First-principles data

Task: estimate the r2SCAN result for CsNa3Se2 (R-3m).
Answer: total magnetic moment per atom 0.0 μB/atom

Task: estimate the r2SCAN result for Co16W6Si7 (Fm-3m, #225).
Answer: ΔEf -0.2 eV/atom

Task: estimate the PBE result for BeB2O4 (I-42d, #122).
Answer: average volume per atom 7 Å^3/atom

Q: What does PBEsol+DMFT at 600 K, paramagnetic give for VF4 (P21/c) (double counting: following, kelvin: 600)?
A: The DMFT bandgap Eg in the PM phase is 1.7 eV, the largest PM-state long-lived site magnetic moment along one axis calculated with DMFT is 1.0 μ_B and the largest single-axis instantaneous local moment from dynamical mean-field theory is 1.42 μ_B.

Task: estimate the r2SCAN result for AcCl3 (P6_3/m, #176).
Answer: elastic shear modulus 16 GPa and Young's modulus 41 GPa

Task: estimate the vdW-DF-cx result for BiCaKI6 (P312, #149).
Answer: average volume per atom 45 Å^3/atom

Task: estimate the r2SCAN result for Al3Zn3Cs2P6 (R32, #155).
Answer: mass per unit volume 3.83 g cm⁻³, energy above the convex hull of competing phases 18 meV per atom, cohesive energy per atom 3.22 eV/atom and DOS at the Fermi level 0.29 per eV per atom

Q: What does r2SCAN give for MoCuKS4 (P4/nbm, #125)?
A: The ΔEf is -0.8 eV/atom.

Q: What does r2SCAN give for Ag2RbAs (I4_1/amd, #141)?
A: The mass per unit volume is 4.73 g cm⁻³, the energy above the convex hull of competing phases is 132 meV per atom and the cohesive energy per atom is 2.52 eV/atom.

Q: What does r2SCAN+U give for PdFeCsF6 (Imma, #74)?
A: The ΔEf is -2.4 eV/atom.

Q: What does r2SCAN give for CoBr2 (P-3m1, #164) (bands: r2scan)?
A: The energy width W of the d bands nearest the Fermi level is 2.07 eV, the maximum hopping amplitude t_max of the frontier d bands is 0.160 eV and the variation in orbital energy among the frontier d orbitals is 1.51 eV.

Task: estimate the r2SCAN result for KRuO3 (Pn-3).
Answer: calculated lowest direct bandgap 0.60 eV

Task: estimate the r2SCAN+rVV10 result for YCmBr6 (Pn-3, #201).
Answer: average volume per atom 36 Å^3/atom

Experimentally, RbF (Fm-3m) has a density of 3.844 g/cm³ (NaCl structure, 298 K, X-ray density, X-ray diffraction) and a cohesive energy of 3.54 eV per atom (NaCl structure).
Q: What does r2SCAN+rVV10 give for B1 RbF?
A: The mass per unit volume is 3.98 g cm⁻³, the energy above the convex hull of competing phases is -546 meV per atom and the cohesive energy per atom is 3.78 eV/atom.

Q: What does r2SCAN give for IrOsHf (Pnma, #62)?
A: The total magnetic moment per atom is 0.0 μB/atom.

Task: estimate the r2SCAN+rVV10 result for HfCs2Te3 (Cmcm, #63).
Answer: mass per unit volume 5.23 g cm⁻³, energy above the convex hull of competing phases -17 meV per atom and cohesive energy per atom 3.85 eV/atom